| Compound | Symmetry | System | Method | Remark | Result | lab value |
|---|---|---|---|---|---|---|
| rhombohedral Bi2Te2Se (0001)/trigonal HfS2 (0001) interface | - | - | r2SCAN+rVV10 | - | work of separation W_sep 0.245 J/m²; shortest nearest-neighbour distance across the interface 3.58 Å; potential step due to the interface dipole -0.193 eV | - |
| orthorhombic LaFeO3 (100) on top of cubic SrTiO3 (110) | - | - | r2SCAN+rVV10 with HSE06 band edges | - | Ev(LaFeO3) - Ev(SrTiO3) 0.646 eV; Ec(LaFeO3) - Ec(SrTiO3) 0.968 eV | - |
| TiW4 | C2/m | (010) surface | r2SCAN | - | surface energy per unit area 3.18 J/m² | - |
| fcc Au (110)/orthorhombic Sr2Ta2O7 (010) interface | - | - | r2SCAN+rVV10 | - | shortest nearest-neighbour distance across the interface 2.53 Å; potential step due to the interface dipole 0.575 eV | - |
| trigonal Ti6O (10-10)/hexagonal GaN (10-10) interface | - | - | r2SCAN+rVV10 | - | shortest nearest-neighbour distance across the interface 1.93 Å; potential step due to the interface dipole -0.588 eV | - |
| tetragonal CdZnTe2 (112) [zincblende (110)]/monoclinic Cu2SiS3 (010) interface, lattice match 2 | - | - | r2SCAN+rVV10 | - | work of separation W_sep 0.256 J/m²; shortest nearest-neighbour distance across the interface 2.40 Å; potential step due to the interface dipole -0.350 eV | - |
| tetragonal TaO2 (100)/SnSe (100) (Pnma) interface | - | - | r2SCAN+rVV10 | this method failed a lab check: work of separation | work of separation W_sep 0.208 J/m² | - |
| tetragonal BaO2 (001)/cubic Si (100) interface | - | - | r2SCAN+rVV10 | - | shortest nearest-neighbour distance across the interface 1.70 Å; potential step due to the interface dipole -3.67 eV | - |
| monolayer GeS on WSi2(110) | - | - | r2SCAN+rVV10 with HSE06 band edges | the sheet didn't stay whole; this method failed a lab check: a barrier's change between two contacts, against spectra | electron Schottky barrier 0.899 eV; hole Schottky barrier 1.50 eV | - |
| I41/amd Sn(110) on P42/nmc ZrO2(100), fit 2 | - | - | r2SCAN+rVV10 | - | shortest nearest-neighbour distance across the interface 2.21 Å; potential step due to the interface dipole 1.34 eV | - |
| VSi2/InGaP2 (110) Schottky contact | - | - | r2SCAN with HSE06 band edges | this method failed a lab check: a barrier's change between two contacts on one III–V crystal; this method failed a lab check: a barrier's change between two nitrides or other such compounds on Si or Ge | electron Schottky barrier 0.720 eV; hole Schottky barrier 1.01 eV | - |
| rock-salt LuN (100)/trirutile MgSb2O6 (001) interface, lattice match 2 | - | - | r2SCAN+rVV10 | - | work of separation W_sep 2.51 J/m²; shortest nearest-neighbour distance across the interface 2.19 Å; potential step due to the interface dipole -2.52 eV | - |
| K0.5Na0.5TaO3/LaSc0.25Lu0.75O3 on BiScO3(001) | - | - | a dielectric-dependent hybrid+SOC | this method failed a lab check: barrier for electrons | Ec(LaSc0.25Lu0.75O3) - Ec(K0.5Na0.5TaO3) 3.00 eV | - |
| fcc Al (110)/rhombohedral TlBiTe2 (10-14) interface | - | - | r2SCAN+rVV10 | - | shortest nearest-neighbour distance across the interface 2.72 Å; potential step due to the interface dipole 0.192 eV | - |
| hexagonal Ti (0001)/cubic Si (111) interface | - | - | r2SCAN+rVV10 | this method failed a lab check: work of separation | work of separation W_sep 3.87 J/m² | - |
| Hf3In/amorphous SiO2 stack | - | - | r2SCAN with HSE06 band edges | a learned potential made the glass; doubtful | hole Schottky barrier 5.14 eV | - |
| Cmcm CsCuO(100) on R-3c Al2O3(01-12) | - | - | r2SCAN+rVV10 with HSE06 band edges | - | Ev(CsCuO) - Ev(Al2O3) 2.09 eV; Ec(CsCuO) - Ec(Al2O3) -3.92 eV | - |
| vertical LaOCl/SnSe2 heterostructure of monolayers | - | - | r2SCAN+rVV10 | - | binding energy per unit area 11.0 meV/Å^2; vertical distance between the layers 3.38 Å; interface dipole barrier -0.0712 eV | - |
| GaAs/GaAs0.625P0.125Sb0.25 on GaAs(001) | - | - | HSE06+SOC | - | Ec(GaAs0.625P0.125Sb0.25) - Ec(GaAs) 0.0919 eV; Ev(GaAs) - Ev(GaAs0.625P0.125Sb0.25) -0.329 eV; calculated bandgap of GaAs 1.30 eV; calculated bandgap of GaAs0.625P0.125Sb0.25 1.07 eV | - |
| V(110) on HfO2(111) (baddeleyite structure) | - | - | r2SCAN+rVV10 with HSE06 band edges | - | electron Schottky barrier 1.33 eV | - |
| hexagonal VP (10-10)/monoclinic Y2Si2O7 (110) interface | - | - | r2SCAN+rVV10 | this method failed a lab check: work of separation | work of separation W_sep 0.671 J/m² | - |
| anti-Ruddlesden-Popper Ca4P2O (110)/cubic SrF2 (110) interface | - | - | r2SCAN+rVV10 | - | work of separation W_sep 0.839 J/m²; shortest nearest-neighbour distance across the interface 2.20 Å; potential step due to the interface dipole 0.322 eV | - |
| tetragonal MoSi2 (001)/monoclinic Ag2SiS3 (001) interface | - | - | r2SCAN+rVV10 | this method failed a lab check: work of separation | work of separation W_sep 0.909 J/m² | - |
| orthorhombic CaZrO3 (010)/orthorhombic FeSe2 (101) interface | - | - | r2SCAN+rVV10 | - | work of separation W_sep 1.13 J/m²; shortest nearest-neighbour distance across the interface 2.23 Å; potential step due to the interface dipole -1.93 eV | - |
| trigonal SnSe2 (0001) on top of tetragonal Sr2ZnN2 (001) | - | - | r2SCAN+rVV10 with HSE06 band edges | - | Ev(SnSe2) - Ev(Sr2ZnN2) -0.657 eV; Ec(SnSe2) - Ec(Sr2ZnN2) -1.01 eV | - |
| Cu(111) on MgO(110) (rock salt structure) | - | - | r2SCAN+rVV10 | this method failed a lab check: a work of adhesion's change between two substrates | work of separation W_sep 1.76 J/m²; work of adhesion (lesser of the work of separation and twice the metal surface energy) 1.76 J/m²; contact angle θ 92.8 deg | Cu on MgO: work of adhesion 0.63 J/m² (liquid metal containing dissolved oxygen) |
| La8Ge5I | I-4 | - | r2SCAN | - | shear modulus μ 24 GPa; modulus of elasticity in tension 63 GPa | - |
| cubic Pd3Sn (100)/fcc Au (110) interface, lattice match 4 | - | - | r2SCAN+rVV10 | - | work of separation W_sep 3.07 J/m²; shortest nearest-neighbour distance across the interface 2.70 Å; contact potential Vc -0.0682 eV | - |
| vertical BiOI/GaS heterostructure of monolayers | - | - | HSE06 with r2SCAN's spin-orbit shift | - | calculated bandgap of GaS 3.30 eV; calculated bandgap of BiOI 2.01 eV | - |
| bcc W (110)/M'-GdTaO4 (001) interface, lattice match 4 | - | - | r2SCAN+rVV10 | - | shortest nearest-neighbour distance across the interface 1.98 Å; potential step due to the interface dipole 0.532 eV | - |
| Fdd2 Y3Ge5(011) on Fd-3m C(100) | - | - | r2SCAN+rVV10 | - | shortest nearest-neighbour distance across the interface 1.97 Å; potential step due to the interface dipole -1.90 eV | - |
| AlP/ZnSe on GaAs0.5P0.5(110) | - | - | HSE06+SOC | - | Ev(AlP) - Ev(ZnSe) -0.0713 eV; calculated bandgap of AlP 2.17 eV; calculated bandgap of ZnSe 2.33 eV | - |